At the GGA-PBEsol level, Sb substituting for Sn in SnSi2O6 (C2) (1 in 4) shows an a-axis lattice constant of 9.148 Å, a b lattice parameter of 4.884 Å, a cell length c of 5.781 Å, an average distance from the impurity site to the 4 nearest atoms of 1.985 Å and a change in cell volume per atom of 1.257 %.